Calculated properties

Au on Ge(110) | r2SCAN meta-GGA | interface energy: 0.590 J/m²